[r²SCAN] Ca2Pd3GaAl4 [P-4m2]: plasma frequency = 5.16 eV, rms Fermi velocity = 6.34 ×10⁵ m/s, resistivity times mean free path = 12.5 ×10⁻¹⁶ Ω m², lowest plasma frequency = 3.47 eV, highest plasma frequency = 5.82 eV, resistivity times mean free path along best axis = 9.81 ×10⁻¹⁶ Ω m²
[r²SCAN] Ti2MnNiIr2Ga2 [P-4m2]: plasma frequency = 2.28 eV, rms Fermi velocity = 2.81 ×10⁵ m/s, resistivity times mean free path = 29.5 ×10⁻¹⁶ Ω m², lowest plasma frequency = 1.67 eV, highest plasma frequency = 3.16 eV, resistivity times mean free path along best axis = 16.9 ×10⁻¹⁶ Ω m²
[r²SCAN] monoclinic Ag2RhLa2 [C2/m]: plasma frequency = 2.80 eV, rms Fermi velocity = 3.66 ×10⁵ m/s, resistivity times mean free path = 24.5 ×10⁻¹⁶ Ω m², lowest plasma frequency = 2.33 eV, highest plasma frequency = 3.13 eV, resistivity times mean free path along best axis = 19.4 ×10⁻¹⁶ Ω m²
[r²SCAN] Mg6ZnIn5 [P2/m]: plasma frequency = 8.07 eV, rms Fermi velocity = 12.6 ×10⁵ m/s, resistivity times mean free path = 10.1 ×10⁻¹⁶ Ω m², lowest plasma frequency = 7.30 eV, highest plasma frequency = 8.64 eV, resistivity times mean free path along best axis = 9.12 ×10⁻¹⁶ Ω m²
[r²SCAN] tetragonal SnNi9Sb2 [P4/mmm]: plasma frequency = 3.29 eV, rms Fermi velocity = 2.88 ×10⁵ m/s, resistivity times mean free path = 14.5 ×10⁻¹⁶ Ω m², lowest plasma frequency = 2.86 eV, highest plasma frequency = 3.49 eV, resistivity times mean free path along best axis = 12.6 ×10⁻¹⁶ Ω m²
[r²SCAN] rhombohedral VTiC2 [R-3m]: plasma frequency = 4.84 eV, rms Fermi velocity = 4.65 ×10⁵ m/s, resistivity times mean free path = 10.4 ×10⁻¹⁶ Ω m², lowest plasma frequency = 4.78 eV, highest plasma frequency = 4.95 eV, resistivity times mean free path along best axis = 9.77 ×10⁻¹⁶ Ω m²
[r²SCAN] Sr2Pt4AgAs3 [P-4m2]: plasma frequency = 4.24 eV, rms Fermi velocity = 5.86 ×10⁵ m/s, resistivity times mean free path = 16.4 ×10⁻¹⁶ Ω m², lowest plasma frequency = 3.64 eV, highest plasma frequency = 4.51 eV, resistivity times mean free path along best axis = 14.2 ×10⁻¹⁶ Ω m²
[r²SCAN] tetragonal Ir2CeP2 [P4/nmm]: plasma frequency = 1.95 eV, rms Fermi velocity = 2.06 ×10⁵ m/s, resistivity times mean free path = 35.5 ×10⁻¹⁶ Ω m², lowest plasma frequency = 1.59 eV, highest plasma frequency = 2.52 eV, resistivity times mean free path along best axis = 23.5 ×10⁻¹⁶ Ω m²